Ti2TaCo3 (space group P4/mmm); PBEsol; mean atomic volume: 12.9 Å3/atom